compound, symmetry, method, remark, enthalpy of mixing ΔH_mix with respect to pure P3221 selenium and P3221 sulfur [meV per atom]
SeS2, C2, PET-OMAD-S+D3(BJ) (machine-learned potential), doubtful: it relaxed to a cell whose proportions differ from the given one's by over 8%, 23.91